First-principles data

When Co3Ni4Cu3 (P3m1) (-1% biaxial strain in the (0001) plane) is calculated with MACE-MPA-0 (machine-learned potential), the total energy per atom referenced to zero strain is 2.800 meV atom⁻¹ and the average in-plane normal stress (+ tensile, − compressive) is -4.128 GPa. We ran r2SCAN+D3(BJ) on ZrSnSe₄ (P-3m1) ((0001) biaxial strain, ε = -1%) and found that its total energy per atom referenced to zero strain is 2.380 meV atom⁻¹ and its average in-plane normal stress (+ tensile, − compressive) is -1.445 GPa. When IrCuAl₃ (P3m1) ((10-10) biaxial strain, ε = -2.4%) is calculated with PET-MAD-S 1.6 (machine-learned potential), the total energy per atom referenced to zero strain is 15.78 meV atom⁻¹ and the average in-plane normal stress (+ tensile, − compressive) is -7.229 GPa. We ran MACE-MPA-0 (machine-learned potential) on In₃Ga₂AlN₆ (Cm) (sheared by +1.2% between the [001] and [010] axes) and found that its total energy per atom referenced to zero strain is 0.370 meV atom⁻¹ and its σ_shear is 0.725 GPa. We ran CHGNet 0.3.0 (machine-learned potential) on VTa₂NbO₈ (Cmmm) ((010) biaxial strain, ε = -3%) and found that its total energy per atom referenced to zero strain is 30.15 meV atom⁻¹ and its average in-plane normal stress (+ tensile, − compressive) is -14.71 GPa. When MoWO6 (P4mm) (-0.8% biaxial strain in the (001) plane) is calculated with PBE, the total energy per atom referenced to zero strain is 2.243 meV atom⁻¹ and the average in-plane normal stress (+ tensile, − compressive) is -2.947 GPa. When Al₂PAs (P-4m2) (sheared by +3.6% between the [100] and [001] axes) is calculated with GFN1-xTB (tight binding), the total energy per atom referenced to zero strain is 3.771 meV atom⁻¹ and the σ_shear is 1.562 GPa. When Ca₃SiO (Imma) ((001) biaxial strain, ε = +1%) is calculated with PET-OMAD-S (machine-learned potential), the total energy per atom referenced to zero strain is 1.781 meV atom⁻¹ and the average in-plane normal stress (+ tensile, − compressive) is 1.383 GPa.